Calculated properties

Within MS1, BaPbAl4S8 in P422, #89 (+1.5% (100) biaxial strain) is found to have a theoretical minimum direct energy gap of 3.541 eV. Within TASK, Bi2YS4Cl in C2/m, #12 (under an applied pressure of 1 GPa) is found to have a theoretical minimum direct energy gap of 2.962 eV. Ni3Ag2In in C2, #5 (under an applied pressure of 5 GPa) was studied in DFT-HSE06, where its theoretical bandgap energy equals 0.0 eV. Pb5SnSe6 in P-3m1, #164 (+1% (11-20) biaxial strain) was studied in DFT-HSE06, where its unit cell dimension a equals 4.366 Å, its lattice parameter c equals 21.51 Å, its ρ_calc equals 7.681 g/cc, its average distance from each atom to its closest neighbor equals 3.069 Å, its shortest center-to-vertex distance in the Sn coordination polyhedron equals 3.028 Å and its longest center-to-vertex distance in the Sn coordination polyhedron equals 3.056 Å. Within MS-B86bl, MnCo3Pt2Ni2 in P-4m2 (at 16 GPa) is found to have a N(E) within ~0.2 eV of EF of 0.551 states/eV per atom, a spin polarisation near the Fermi level of -27.99 % and a largest local spin magnetic moment μ_spin of 3.522 Bohr magnetons. Within DFT-PBEsol, Ti4CrCN4 in I4mm, #107 is found to have a magnetic moment of 0.2 μB/atom. Mg2Y2Rh4SnSi3 in C2/m, #12 (P-1-type order, 46% pairs of dissimilar atoms) was studied in vdW-DF2 (remark: doubtful: it includes the strain energy of another functional's geometry), where its energy relative to the ordered Cm structure equals -5.958 meV atom⁻¹. Within DFT-r2SCAN, LaAsO4 in I41/amd (-3% biaxial strain in the (001) plane, other dimensions held) is found to have a theoretical minimum direct energy gap of 5.082 eV.